Calculated properties

Within optB88-vdW//r2SCAN+rVV10, the reaction O-[C4H12NSi]* + HfCp(NMe2)3 → O-Hf(C5H5)(NMe2)2* + [C4H12NSi]NMe2 (HfCp(NMe2)3 = (cyclopentadienyl)tris(dimethylamido)hafnium) at a full inhibitor layer of bis(dimethylamino)dimethylsilane (bound by SiMe2(NMe2)2 + H* → SiC4H12N* + C2H7N; 1.7 per nm²), less one molecule per cell, on a-HfO2 (6.7 OH/nm²) (supercell area of 1.19 nm²) (remark: not checked against measurements; one patch of a glass that a learned potential made) is found to have a reaction energy (from the separated reactants to the adsorbed products) of -1.45 eV and a reaction energy (from the separated reactants to the separated products) of 0.03 eV.